| Compound | Symmetry | System | Functional | Remark | Result |
|---|---|---|---|---|---|
| AlWSe$_4$ | Cmmm | - | GGA-PBEsol | without LO-TO splitting | highest phonon wavenumber at q = 0 (without LO–TO splitting) 352 cm⁻¹ |
| merenskyite (PdTe$_2$) | - | strained +2.25% in shear between [0001] and [1-100] | PBEsol+DMFT | - | maximum dynamically screened moment of a d shell in the paramagnetic state 0.034 Bohr magnetons; max. instantaneous d moment 0.816 Bohr magnetons; ratio of the quasiparticle effective mass to the band mass 1.018 |
| WGaP | C2 | +4.5% biaxial strain in the (001) plane | r²SCAN | - | V/N 15 A^3/atom |
| MgGe$_2$ | P6/mmm | - | WC | - | V/N 19 A^3/atom |